Computed values

Calculations on a neutral vacant Ag site (site 1 of 3) in Ag5SnSe6 in C2/m (supercell of 36 atoms) with DFT-HSE06 yield a mean density of states in a window of roughly ±0.4 eV centred on EF of 0.330 states/eV per atom.
Calculations on Ca substituting for Sr (next to 10 Ag and 8 Zn) in Sr2Ag5Zn5 in Pmmm (1 in 4) with r2SCAN+D3(BJ)-ATM yield a mean density of states in a window of roughly ±0.4 eV centred on EF of 0.416 states/eV per atom.
Calculations on Al substituting for In (12-fold site) in YAgIn5 in P4/mmm (5% Al) with optPBE-vdW yield a mean density of states in a window of roughly ±0.4 eV centred on EF of 0.429 states/eV per atom.
With DFT-r2SCAN, we obtain for Mg at the Mo position (6-fold site) in Mo3B2 in P4/mbm (16.7% Mg substitution) a mean density of states in a window of roughly ±0.4 eV centred on EF of 0.323 states/eV per atom.
With HISS, we obtain for Mn at the Al position in fluorite-type platinum dialuminide in Fm-3m (site fraction 1/16) a mean density of states in a window of roughly ±0.4 eV centred on EF of 0.323 states/eV per atom, an electron spin polarization in an energy window around EF of 0.09 %, a total magnetization of the cell of 4.429 Bohr magnetons and a maximum spin magnetic moment on a single atom of 4.441 Bohr magnetons.
Calculations on Pd2P in Cmc2_1 with AM05 yield a mean density of states in a window of roughly ±0.4 eV centred on EF of 0.357 states/eV per atom.
With DFT-HSE06, we obtain for Sc6P2S3O in P-1 a mean density of states in a window of roughly ±0.4 eV centred on EF of 0.305 states/eV per atom.
With r2SCAN+SOC, we obtain for Pt4Zn3Au in Fmm2 a mean density of states in a window of roughly ±0.4 eV centred on EF of 0.393 states/eV per atom and a ΔH_mix relative to PtZn (Pmmn) and PtAu (Pmmn) of 4.588 meV/atom.
Calculations on Ga substituting for Zn in Rh2ZnSn4 in R-3m (1 in 4) with AM05 yield a mean density of states in a window of roughly ±0.4 eV centred on EF of 0.440 states/eV per atom.
With DFT-PBEsol, we obtain for BaCuZn2 in R-3m a mean density of states in a window of roughly ±0.4 eV centred on EF of 0.635 states/eV per atom.
Calculations on Si at the Ga position (site 2 of 3) in Ca2PtPd3Ga4 in C222 (site fraction 1/12) with optB88-vdW yield a mean density of states in a window of roughly ±0.4 eV centred on EF of 0.449 states/eV per atom.
Calculations on Ta at the Sc position in full-Heusler ScPd2Sn (site fraction 1/8) with DFT-HSE06 yield a mean density of states in a window of roughly ±0.4 eV centred on EF of 0.326 states/eV per atom.
With DFT (LDA), we obtain for a neutral Te vacancy (next to 3 Zr) in Zr3TaTe8 in R-3m (24-atom cell) a mean density of states in a window of roughly ±0.4 eV centred on EF of 0.586 states/eV per atom.
Calculations on AgPd23Cu8B4 in P4mm with optB88-vdW yield a mean density of states in a window of roughly ±0.4 eV centred on EF of 0.554 states/eV per atom.
With DFT-PBEsol, we obtain for Co at the Rh position in Mg2RhBiO6 in R3 (site fraction 1/4) a mean density of states in a window of roughly ±0.4 eV centred on EF of 0.366 states/eV per atom.
With optB88-vdW, we obtain for TlPdF3 in Pm-3m a mean density of states in a window of roughly ±0.4 eV centred on EF of 0.277 states/eV per atom.
With DFT-HSE06, we obtain for Mn substituting for Mo (next to 8 Ta) in Ta5Mo4 in P-3m1 (1 in 16) a mean density of states in a window of roughly ±0.4 eV centred on EF of 0.632 states/eV per atom.
With DFT-HSE06, we obtain for Hf at the Y position in Y2BiO2 in I4/mmm (10% Hf substitution) a mean density of states in a window of roughly ±0.4 eV centred on EF of 0.108 states/eV per atom.
Calculations on Sc4Ir3 in R-3m with SG4 yield a mean density of states in a window of roughly ±0.4 eV centred on EF of 0.509 states/eV per atom.
Calculations on Pd3AuSb8 in R-3 with DFT-HSE06 yield a mean density of states in a window of roughly ±0.4 eV centred on EF of 0.287 states/eV per atom.
With DFT-PBEsol, we obtain for P at the N position in CaRuBN in P4/nmm (site fraction 1/8) a mean density of states in a window of roughly ±0.4 eV centred on EF of 0.370 states/eV per atom.
Calculations on 1T-titanium ditelluride with DFT (LDA) yield a mean density of states in a window of roughly ±0.4 eV centred on EF of 0.560 states/eV per atom.
Calculations on Sc at the Fe position (site 1 of 2) in iron(II,III) oxide (Fe3O4) in Amm2 (site fraction 1/18) with DFT-HSE06 yield a mean density of states in a window of roughly ±0.4 eV centred on EF of 0.018 states/eV per atom, a total magnetization of the cell of 5 Bohr magnetons and a maximum spin magnetic moment on a single atom of 4.101 Bohr magnetons.
Calculations on a neutral vacant Mo site in WMoGe2Si2 in Amm2 (supercell of 36 atoms) with r2SCAN+SOC yield a mean density of states in a window of roughly ±0.4 eV centred on EF of 0.149 states/eV per atom.